DFT results

At the DFT (PBEsol) level, TiVInC (P-6m2) shows a formation enthalpy of -0.59 eV/atom.
At the hybrid DFT (HSE06) level, Y2AuCu (P4/mmm) shows a calculated band gap E_g of 0.00 eV.